Simulation summary

| formula | symmetry | system | theory | remark | result |
|---|---|---|---|---|---|
| the gas-phase dissociative ionization e⁻ + GeCl2(NH3) → GeCl2⁺ + NH3 + 2 e⁻ | - | - | B2GP-PLYP-D3(BJ)//ωB97X-D3(BJ) | not checked against measurements | thermochemical threshold energy at 0 K 10.93 eV |
| a-Si3N4 with an areal density of 4.3 per nm² for NH2 and 4.3 per nm² for NH | - | reaction N-H* + Ru(tmm)(CO)3 → N-Ru(CO)3(tmm·H)* (Ru(tmm)(CO)3 = tricarbonyl(trimethylenemethane)ruthenium) at a full inhibitor layer of butylamine (bound by BuNH2 → C4H11N*; 1.7 per nm²), less one molecule per cell,, 1.16 nm² cell | rev-vdW-DF2//r2SCAN+rVV10 | not checked against measurements; its edge-sharing tetrahedra may be unusually reactive; one patch of a glass that a learned potential made; the slab has a lower form | reaction energy (from the separated reactants to the adsorbed products) 0.02 eV |
| amorphous indium-zinc oxide (1:5 In:Zn) | - | Zn atom (bonded to 3 O; to 4 O without the defect; 3.43 Å from the defect) at an O vacancy holding one H (charge -1; as H on metal; the missing O was bonded to 4 Zn; nearest metals Zn at 1.8 Å, Zn at 1.9 Å, Zn at 2.2 Å, Zn at 2.8 Å and Zn at 3.4 Å) | LAK on r2SCAN geometries | such values missed their lab check; a learned potential made the glass; it may ionize in a larger cell; metals trap two of the electrons, and in HSE06 such forms are almost never as stable as charge +1; the sign means little, as η is near 1 | quadrupole coupling C_Q of ⁶⁷Zn 17.0 MHz |
| Bi at the fcc Cu Σ17(410)[001] symmetric tilt grain boundary | - | substituting on the most open Cu site, one solute atom per 0.79 nm² | r2SCAN meta-GGA | this method missed its lab check | segregation energy from a substitutional site in bulk Cu (negative if bound) -1.74 eV |
| amorphous In-Ga-Zn oxide (In:Ga:Zn = 5:1:6) | - | Ga atom (bonded to 4 O; 3.71 Å from the defect) at an O vacancy (charge +2; the missing O was bonded to 2 In and 2 Zn; nearest metals In at 2.2 Å, Zn at 2.2 Å, Zn at 2.2 Å, In at 2.3 Å and Zn at 3.6 Å) | r2SCAN meta-GGA | not checked against measurements; a learned potential made the glass; includes a lasting rearrangement of the glass; without the cell's charged background, about 0.2 eV higher per unit of positive charge; with the core hole its sign may differ | initial-state Ga 1s binding-energy shift (relative to its element's mean in the defect-free film) -0.09 eV; initial-state Ga 1s binding-energy shift (relative to the same atom without the defect) 0.01 eV |
| amorphous InGaZnO4 quenched at 3 K/ps | - | Zn atom (neighbours O at 1.99, 1.99 and 2.02 Å; H at 1.73 Å; nearest metal Ga at 3.08 Å; 1.73 Å from the defect) at interstitial H (charge -1; as H on metal; nearest metals Zn at 1.7 Å, Ga at 1.8 Å, Ga at 3.0 Å, Zn at 3.3 Å and Ga at 3.3 Å) | LAK on r2SCAN geometries | such values missed their lab check; a learned potential made the glass; usually not the lowest form at this charge; includes a lasting rearrangement of the glass | quadrupole coupling C_Q of ⁶⁷Zn -6.2 MHz; field-gradient asymmetry η 0.66 |
| Si(110) with adsorbed H covering the rest of the surface | - | band of the Si-Si stretch of SiH3 bonded to Si (mixed with the Ge-Si stretch of SiH2 bonded to Ge and Si; one mode per cell) at the reacting site after the step Si2H6(g) → Si2H5* + H* (at two bonded surface atoms (bare Ge and bare Ge)), 1.3 nm² cell | r2SCAN+rVV10 | the product may have lower forms | harmonic wavenumber 450 cm-1 |
| M-phase (P21/c) HfO2 (100) film with 6 layers of metal ions and vacuum on both sides | - | with 1 × (O replaced by 2 Cl) on each face per 27 Å² cell | HSE06 on r2SCAN+rVV10 geometries | not checked against measurements; the k-mesh can miss a band edge | electron affinity (from the bulk band edge, mean of both faces) 3.71 eV |
| amorphous oxide with a metal composition of In:Ga:Zn = 1:2:1 | - | Ga atom (bonded to 4 O; 3.05 Å from the defect) at interstitial H (charge +1; as a hydroxyl; nearest metals Zn at 2.4 Å, In at 2.6 Å, In at 2.6 Å, Ga at 2.9 Å and Ga at 3.0 Å) | r2SCAN meta-GGA | such values missed their lab check; a learned potential made the glass | quadrupole coupling C_Q of ⁷¹Ga 13.3 MHz; field-gradient asymmetry η 0.59 |
| CuAu-type In0.5Ga0.5As | - | As-site vacancy complexed with H at an interstitial site, In and Ga in alternate (001) planes (the real alloy is mostly random), charge 0, Cs symmetry, local vibrational mode: the 3rd highest of 3, a bend or wag of H across its bond to Ga | HSE06 at r2SCAN's lattice | the structure may be metastable in r2SCAN | harmonic wavenumber (64-site cell, one k-point) 527 cm-1 |
| Sn_Ta in a-TaN | - | mean over sites | r2SCAN meta-GGA | not checked against measurements; a learned potential made the glass; some hops differ from the host atom's; only 1 site gave a value; sites were chosen for an easy hop of the host's atom | binding energy to a neighbouring Ta vacancy (positive if they attract) 2.29 eV; activation energy of the vacancy hop relative to Ta's own (barrier difference less binding) -1.86 eV |
| gaseous CH2ClCH2 | - | - | ωB97M-V//ωB97X-D3(BJ) | not checked against measurements | adiabatic electron affinity (the anion is in loosely held pieces) 2.95 eV |
| H2O at the H-terminated 4H-SiC(000-1) surface, one H atom per topmost C | - | coverage 1.02 per nm², intact | ωB97M-V//r2SCAN+rVV10 | not checked against measurements | adsorption energy (negative if bound) -0.15 eV |
| SiO2 on the (001) surface of Si0.75Ge0.25 constrained in plane to the silicon lattice | - | O vacancy with added F (charge 0; spin moment 1 μB; 3.8 Å into the amorphous SiO2 from the interface; nearest its centre are Si at 0.6 Å, O at 1.3 Å and O at 1.4 Å) in a stack | PBEsol on HSE06 geometries | atoms' shifts narrowly missed their lab check; one small model of the interface; the alloy is an ordered stand-in | initial-state Si 2p binding-energy shift caused by the defect (one atom 0.6 Å from the defect's centre) 0.23 eV; initial-state O 1s binding-energy shift caused by the defect (one atom 1.3 Å from the defect's centre) 0.15 eV; initial-state O 1s binding-energy shift caused by the defect (one atom 1.4 Å from the defect's centre) 0.07 eV; initial-state O 1s binding-energy shift caused by the defect (one atom 1.9 Å from the defect's centre) 0.12 eV; initial-state Si 2p binding-energy shift caused by the defect (mean over 2 atoms 2.9 Å from the defect's centre) 0.08 eV; initial-state O 1s binding-energy shift caused by the defect (one atom 3.3 Å from the defect's centre) 0.09 eV |
| α-cristobalite SiO2(101) slab bearing 4.9 single silanols (≡Si-OH) per square nanometer of surface | - | band of the Si-O stretch of OH bonded to Si (mixed with the bend of OH bonded to Si; motion of the slab's own bonds; 5 modes per cell) at the reacting site before the step O-H* + HfCl4 → O-HfCl3* + HCl, 1.6 nm² cell | GGA-PBEsol | - | mean length of the stretching bonds 1.641 Å |
| hydroxylated β-Ga2O3(010), with 5.8 terminal OH and 5.8 bridging OH per nm² | - | C atom (in C6H6N; bonded to H and 2 C; one of 5 alike) of the adsorbed product of the step OH* + aniline → NHPh* + H2O, coverage 0.73 per nm² | PBEsol ΔSCF on r2SCAN+rVV10 geometries | not checked against measurements; the product may have lower forms | core-level C 1s binding-energy shift (relative to C bonded to H and 2 C in gaseous aniline, 1.39 and 1.40 Å from its heavy neighbours) -1.21 eV |
| bare Co(0001) | - | ordered monolayer of the thiol C11H24OS (R-SH → RS* + ½ H2, R = 11-hydroxyundecyl), 3.81 molecules per nm², 1 per cell | r2SCAN+rVV10 on rev-vdW-DF2 geometries | this kind of calculation missed its lab check; such changes were mostly too negative | change in work function on coating -2.80 eV |
| Hf0.5Zr0.5O2:(Ta,N) in the polar Pca2₁ phase, 6.25% cation-site Ta and 3.12% anion-site N | - | stress-free, one quasi-random Hf15Zr15Ta2O62N2 cell, lowest unconstrained path found for polarization reversal in 32 formula units | HSE06 on r2SCAN+rVV10 geometries | - | theoretical band gap (at the transition state) 5.2 eV |
| amorphous oxide with a metal composition of In:Ga:Zn = 5:1:3 | - | In atom (bonded to 6 O; 3.23 Å from the defect) at interstitial H (charge -1; as H on metal; nearest metals In at 1.8 Å, In at 2.1 Å, Zn at 2.3 Å, In at 3.2 Å and In at 3.3 Å) | HSE06 on r2SCAN geometries | such values missed their lab check, which had only other elements; a learned potential made the glass; usually not the lowest form at this charge; includes a lasting rearrangement of the glass | quadrupole coupling C_Q of ¹¹⁵In 113 MHz |
| electron-impact ion-pair formation from gas-phase InCl2(NH2) yielding InCl2⁺ and NH2⁻ | - | - | B2GP-PLYP-D3(BJ)//ωB97X-D3(BJ) | not checked against measurements | thermochemical threshold energy at 0 K 10.36 eV |
| AlMe2(OiPr) adsorbed on Si0.5Ge0.5(100)-(2×1), with one Cl on each dimer atom | - | coverage 0.82 per nm², intact | r2SCAN+rVV10 | not checked against measurements; one random arrangement of the alloy; counts from the monomer, though the vapour can be largely dimers; at best metastable, as a reacted form is lower in r2SCAN+rVV10 | adsorption energy (negative if bound) -0.52 eV |
| the reaction Ru(CH2CHCHCH2)(PhEt)* → Ru(cyclo[C(CHCH3)CHCHCHCHCH])(CH2CHCHCH2)* + H* on Ru(0001) precovered with 7.5 NH per nm² | - | 1.59 nm² cell, PhEt: ethylbenzene | harmonic transition-state theory on optB88-vdW//rev-vdW-DF2 | the same calculation in rev-vdW-DF2 missed its lab check on clean surfaces' barriers; may be too fast, as any rise to the separated fragments isn't counted | log10 of the forward rate constant in s⁻¹ (200 °C) 7.5; log10 of the forward rate constant in s⁻¹ (300 °C) 8.4; log10 of the forward rate constant in s⁻¹ (400 °C) 9.1; log10 of the reaction probability per collision from the gas (300 °C, if the layer doesn't block it) -1.8 |
| the reaction Ti(CH3)Br3* → TiBr3* + CH3* on Al-terminated γ-TiAl(110) | - | - | harmonic transition-state theory on optB88-vdW//rev-vdW-DF2 | the same calculation in rev-vdW-DF2 missed its lab check on barriers | log10 of the forward rate constant in s⁻¹ (200 °C) 7.5; log10 of the forward rate constant in s⁻¹ (300 °C) 8.6; log10 of the forward rate constant in s⁻¹ (400 °C) 9.4; log10 of the backward rate constant in s⁻¹ (300 °C, per site at unit coverages) 9.3 |
| isolated neutral Ga–Os atom pair | - | lowest electronic state found, positive if the Os end is positive | scalar-relativistic r2SCAN | - | dipole moment (0.8 Å apart) 1.62 D; dipole moment (0.9 Å apart) 1.47 D; dipole moment (1 Å apart) 1.23 D; dipole moment (1.1 Å apart) 1.04 D; dipole moment (1.2 Å apart) 0.97 D; dipole moment (1.3 Å apart) 0.97 D |
| gas-phase dissociative electron attachment e⁻ + TiCl4(PMe3) → TiCl3(PMe3) + Cl⁻ | - | - | r2SCAN-D4//ωB97X-D3(BJ) | not checked against measurements | thermochemical threshold energy at 0 K 0.01 eV |
| substitutional Ge at a site 1.9 Å below the Pd(100) surface | - | - | rev-vdW-DF2 | this method missed its lab check on pure metals | substitution energy (Ge taken from solid Ge, Pd returned to solid Pd) -1.76 eV; segregation energy (from the like site 3.9 Å deep, negative if this site is favored) -0.04 eV |
| amorphous oxide with a metal composition of In:Ga:Zn = 1:3:2 | - | O atom (neighbours Ga at 1.86 Å (which has 4 O), Ga at 1.88 Å (4 O), Zn at 1.95 Å (4 O); 2.39 Å from the defect) at an O vacancy (charge 0; the missing O was bonded to 2 In, 1 Ga and 1 Zn; nearest metals In at 1.8 Å, In at 1.9 Å, Ga at 2.2 Å, Zn at 2.5 Å and Ga at 3.6 Å) | LAK on r2SCAN geometries | such values missed their lab check; a learned potential made the glass | quadrupole coupling C_Q of ¹⁷O 5.15 MHz; field-gradient asymmetry η 0.29 |
| Pb2Pd3As | Cmc2_1 | r2SCAN structure, axes c < b < a | PBEsol + Boltzmann transport with a constant mean free path | not checked against measurements | transverse orbital magnetoresistance Δρ/ρ (averaged over three axes, with field times mean free path at 100 T nm) 2.1 %; transverse orbital magnetoresistance Δρ/ρ (averaged over three axes, with field times mean free path at 1000 T nm) 47 %; longitudinal orbital magnetoresistance Δρ/ρ (averaged over three axes, with field times mean free path at 100 T nm) 0.70 %; longitudinal orbital magnetoresistance Δρ/ρ (averaged over three axes, with field times mean free path at 1000 T nm) 13 % |
| amorphous oxide with a metal composition of In:Ga:Zn = 1:1:2 | - | In atom (bonded to 5 O; to 6 O without the defect; 2.45 Å from the defect) at an O vacancy (charge +2; the missing O was bonded to 1 In, 1 Ga and 2 Zn; nearest metals Zn at 2.4 Å, In at 2.5 Å, Zn at 2.7 Å, Zn at 2.9 Å and Ga at 3.0 Å) | r2SCAN meta-GGA | such values missed their lab check, which had only other elements; a learned potential made the glass; includes a lasting rearrangement of the glass; the sign means little, as η is near 1 | quadrupole coupling C_Q of ¹¹⁵In -268 MHz; field-gradient asymmetry η 0.92 |
| Bi3In5 | I4/mcm | r2SCAN structure | r2SCAN with spin–orbit coupling + Boltzmann transport with a constant mean free path | not checked against measurements; without dispersion, so weakly bound layers or chains may lie too far apart | transverse orbital magnetoresistance Δρ/ρ (averaged over three axes, with field times mean free path at 100 T nm) 5.1 %; transverse orbital magnetoresistance Δρ/ρ (averaged over three axes, with field times mean free path at 1000 T nm) 110 %; longitudinal orbital magnetoresistance Δρ/ρ (averaged over three axes, with field times mean free path at 100 T nm) 2.7 %; longitudinal orbital magnetoresistance Δρ/ρ (averaged over three axes, with field times mean free path at 1000 T nm) 36 % |
| cluster of 5 Ti atoms on Mo(110) | - | lowest flat-lying form | r2SCAN+rVV10 | - | shortest Ti-Ti distance within the cluster 2.78 Å; shortest distance to a surface Mo atom 2.53 Å; net Bader charge on the cluster 3.04 e; net Hirshfeld spin moment on the cluster 1.4 μB; adhesion energy against the free cluster frozen in this shape (positive if bound) 18.41 eV |
| Ti(N(CH3)2)2CpN adsorbed on N/Ti-terminated TiN(100) | - | - | rev-vdW-DF2 | - | shortest bond from adsorbate Ti to surface N 2.00 Å; shortest bond from adsorbate Ti to surface Ti 2.79 Å; shortest bond from adsorbate N to surface Ti 1.84 Å; longest Ti-N bond length within the adsorbate 2.27 Å; C-N bond length within the adsorbate 1.47 Å; longest C-C bond length within the adsorbate 1.45 Å |